First-principles data

Formula  Space group  Case  Theory  Result
rhombohedral Hf3ZrC2N2  R3m, rhombohedral  (11-20) face, 8.1 Å film  PBEsol  γ_surf 3.39 J/m^2
trigonal Ta4V2C3  P3m1, trigonal  neutral vanadium interstitial, 36-atom cell  r2SCAN  density of states within about 0.4 eV of the Fermi energy 0.402 states/eV per atom